When RbO (P63/mmc) is calculated with rSCAN (remark: doubtful: it includes the strain energy of another functional's geometry), the energy relative to the P-62m structure is 34.56 meV/atom. We ran WC on TaN (P63/mmc) (remark: doubtful: it includes the strain energy of another functional's geometry) and found that its energy relative to the P-62m structure is 224.6 meV/atom. We ran TPSS on NaS (Pm-3m) (remark: doubtful: it includes the strain energy of another functional's geometry) and found that its energy relative to the P-62m structure is 363.5 meV/atom. When NaO (P4/mmm) is calculated with PBEsol+D3(BJ) (remark: doubtful: it includes the strain energy of another functional's geometry), the energy relative to the P-62m structure is 404.1 meV/atom.